Calculations on SrAl2Ge2O8 (P-3) with r2SCAN yield an elastic constant (C15) of -1.1 GPa.
Calculations on Ca2 O5 Se2 Ti2 (C2/m, monoclinic) with r2SCAN yield an elastic constant (C46) of -2.2 GPa.